Simulation summary

Task: estimate the GGA-PBE result for hexagonal PbZnTi₄C₂ (P6̄m2, No. 187) (-1% [112̄0] uniaxial strain).
Answer: energy relative to the unstrained cell 1.159 meV/atom and uniaxial stress, positive in tension -2.474 GPa

Task: estimate the PET-MAD-S 1.6 (machine-learned potential) result for monoclinic CoGe (under biaxial strain of +1.5% in the (001) plane).
Answer: energy relative to the unstrained cell 5.193 meV/atom and mean in-plane stress, positive in tension 4.166 GPa

Task: estimate the rigid-ion Morse (force field) result for MgZn5O6 (C222) (-3% uniaxial strain along [001]).
Answer: energy relative to the unstrained cell 1.200 meV/atom and uniaxial stress, positive in tension -0.993 GPa

Task: estimate the GFN1-xTB (tight binding) result for wurtzite CuCl (+2% [11̄00] uniaxial strain).
Answer: energy relative to the unstrained cell 0.938 meV/atom and uniaxial stress, positive in tension 0.730 GPa

Q: What does rigid-ion Morse (force field) give for rhombohedral ordered MgSn₀.₅Ge₀.₅O₃ (R3, No. 146) (under biaxial strain of -1% in the (112̄0) plane)?
A: The energy relative to the unstrained cell is 2.468 meV/atom and the mean in-plane stress, positive in tension is -3.872 GPa.

Task: estimate the MACE-MPA-0 (machine-learned potential) result for bct Sn (I4/mmm) (-1.2% uniaxial strain along [100]).
Answer: energy relative to the unstrained cell -0.367 meV/atom and uniaxial stress, positive in tension 0.326 GPa

Task: estimate the SevenNet-l3i5 (machine-learned potential) result for SnS (Pnma) (+2% uniaxial strain along [001], other dimensions held).
Answer: energy relative to the unstrained cell 0.974 meV/atom and uniaxial stress, positive in tension 0.584 GPa

Task: estimate the GGA-PBE result for a 2D form of MoSTe (uniaxial strain ε_xx = -1%, x ∥ shortest lattice vector).
Answer: energy relative to the unstrained cell 1.123 meV/atom and uniaxial stress, positive in tension -1.047 N/m

Q: What does PET-OMAD-S+D3(BJ) (machine-learned potential) give for Mo2SSe3 (Imm2) (+2% biaxial strain in the (010) plane)?
A: The energy relative to the unstrained cell is 10.62 meV/atom and the mean in-plane stress, positive in tension is 4.582 GPa.

Task: estimate the GFN1-xTB (tight binding) result for orthorhombic ordered Si₀.₅Ge₀.₅ (Imm2, No. 44) (under biaxial strain of -0.75% in the (100) plane).
Answer: energy relative to the unstrained cell 1.209 meV/atom and mean in-plane stress, positive in tension -1.119 GPa

Task: estimate the PET-OMAD-S (machine-learned potential) result for rhombohedral In₃Au₂Sb (R3m, No. 160) (under biaxial strain of -2.25% in the (0001) plane, other dimensions fixed).
Answer: energy relative to the unstrained cell 12.33 meV/atom and mean in-plane stress, positive in tension -3.758 GPa

Q: What does rigid-ion Morse (force field) give for orthorhombic Si₂GeO₆ (C222, No. 21) (+1.6% [100] uniaxial strain)?
A: The energy relative to the unstrained cell is 1.407 meV/atom and the uniaxial stress, positive in tension is 1.906 GPa.

Task: estimate the PET-OMat-S (machine-learned potential) result for monoclinic CrPdO₂ (C2/m, No. 12) (under biaxial strain of -1% in the (001) plane) (remark: doubtful).
Answer: energy relative to the unstrained cell 2.090 meV/atom and mean in-plane stress, positive in tension -2.870 GPa

Task: estimate the GGA-PBE result for rhombohedral ordered Mg₀.₂Zn₀.₈O (R3m, No. 160) (under biaxial strain of -0.75% in the (0001) plane).
Answer: energy relative to the unstrained cell 1.413 meV/atom and mean in-plane stress, positive in tension -1.829 GPa

Q: What does SevenNet-0+D3(BJ) (machine-learned potential) give for cuprite (Cu₂O) (under biaxial strain of +1.2% in the (111) plane)?
A: The energy relative to the unstrained cell is -0.855 meV/atom and the mean in-plane stress, positive in tension is -0.829 GPa.

Q: What does GGA-PBE give for tetragonal ZrSiS (P4/nmm, No. 129) (under biaxial strain of -2.4% in the (001) plane)?
A: The energy relative to the unstrained cell is 17.69 meV/atom and the mean in-plane stress, positive in tension is -6.708 GPa.

Task: estimate the GFN1-xTB (tight binding) result for rhombohedral VTi₄CN₄ (R3m, No. 160) (under biaxial strain of +1.5% in the (0001) plane).
Answer: energy relative to the unstrained cell 6.147 meV/atom and mean in-plane stress, positive in tension 6.618 GPa

Q: What does GGA-PBE give for wurtzite GaAs (P6₃mc, No. 186) (under biaxial strain of -1.5% in the (0001) plane)?
A: The energy relative to the unstrained cell is 5.488 meV/atom and the mean in-plane stress, positive in tension is -2.407 GPa.

Task: estimate the PW91 result for CuPt-ordered Ga₀.₅Al₀.₅As (under biaxial strain of +1% in the (0001) plane).
Answer: energy relative to the unstrained cell 2.157 meV/atom and mean in-plane stress, positive in tension 1.457 GPa

Task: estimate the GGA-PBE result for a 2D form of SnHfS₂Se₂ (both in-plane lattice constants changed by +3%).
Answer: energy relative to the unstrained cell 13.19 meV/atom and mean in-plane stress, positive in tension 1.433 N/m

Task: estimate the GGA-PBEsol result for trigonal Ti₂ZrBa₃O₉ (P3̄m1, No. 164) (under +3% shear between [0001] and [11̄00]).
Answer: energy relative to the unstrained cell 4.072 meV/atom and shear stress 3.305 GPa

Task: estimate the SevenNet-0 (machine-learned potential) result for Mg3CdZn4O8 (Pm) (-1.2% biaxial strain in the (001) plane).
Answer: energy relative to the unstrained cell 1.887 meV/atom and mean in-plane stress, positive in tension -1.956 GPa

Task: estimate the GGA-PBE result for chalcopyrite ZnGeAs2 (I-42d) (+1.5% uniaxial strain along [001], other dimensions held).
Answer: energy relative to the unstrained cell 1.433 meV/atom and uniaxial stress, positive in tension 1.339 GPa

Task: estimate the MACE-MPA-0+D3(BJ) (machine-learned potential) result for cubic perovskite BaLiF₃ (under +3% shear between [110] and [001]).
Answer: energy relative to the unstrained cell 1.807 meV/atom and shear stress 1.499 GPa

Q: What does PET-OMAD-S (machine-learned potential) give for orthorhombic ordered VSe₀.₅S₀.₅ (Pmmn, No. 59) (under biaxial strain of -0.8% in the (010) plane)?
A: The energy relative to the unstrained cell is 1.189 meV/atom and the mean in-plane stress, positive in tension is -1.726 GPa.

Q: What does MACE-MPA-0 (machine-learned potential) give for orthorhombic ordered Ge₀.₇₅Si₀.₂₅ (Pmn2₁, No. 31) (-0.75% [001] uniaxial strain)?
A: The energy relative to the unstrained cell is 0.462 meV/atom and the uniaxial stress, positive in tension is -0.876 GPa.

Q: What does GGA-PBEsol give for FeNiB (Ima2) (+2.4% biaxial strain in the (001) plane) (remark: doubtful)?
A: The energy relative to the unstrained cell is 11.49 meV/atom.

Q: What does GGA-PBE give for rhombohedral ordered LiTa₀.₅Nb₀.₅O₃ (R3, No. 146) (under biaxial strain of -1.2% in the (0001) plane)?
A: The energy relative to the unstrained cell is 2.200 meV/atom and the mean in-plane stress, positive in tension is -2.653 GPa.

Q: What does PET-OMat-S (machine-learned potential) give for monoclinic ordered Na₀.₅Li₀.₅Pd₃ (C2/m, No. 12) (under biaxial strain of +2% in the (001) plane, other dimensions fixed)?
A: The energy relative to the unstrained cell is 8.647 meV/atom and the mean in-plane stress, positive in tension is 4.260 GPa.

Task: estimate the PET-MAD-S 1.6 (machine-learned potential) result for orthorhombic AlIn₃Sc₂N₆ (Amm2, No. 38) (-3% [010] uniaxial strain).
Answer: energy relative to the unstrained cell 8.706 meV/atom and uniaxial stress, positive in tension -8.526 GPa

Task: estimate the GGA-PBE result for trigonal ordered Hg₀.₂₅Zn₀.₇₅Se₀.₅Te₀.₅ (P3m1, No. 156) (under biaxial strain of +3% in the (0001) plane, other dimensions fixed).
Answer: energy relative to the unstrained cell 13.26 meV/atom and mean in-plane stress, positive in tension 2.649 GPa

Task: estimate the MACE-MPA-0 (machine-learned potential) result for Zr2FeBiTe2 (P-4m2) (+1.5% biaxial strain in the (001) plane).
Answer: energy relative to the unstrained cell 3.985 meV/atom and mean in-plane stress, positive in tension 1.787 GPa